Calculations on the reaction Ti(N(CH3)2)2(NH2)Cl* → Ti(N(CH3)2)2Cl* + NH2* on N/Ti-terminated TiN(100) with r²SCAN+rVV10//rev-vdW-DF2 (remark: the same calculation in rev-vdW-DF2 missed its lab check) yield a forward barrier Ea,fwd, referenced to the adsorbed reactant of 1.67 eV.
Calculations on Y5Ru2 (C2/c) (r2SCAN structure, axes b < c < a) with r2SCAN yield a ratio λ/⟨σ⟩ of mean free path to direction-averaged conductivity (constant λ) of 32.5 ×10⁻¹⁶ Ω m².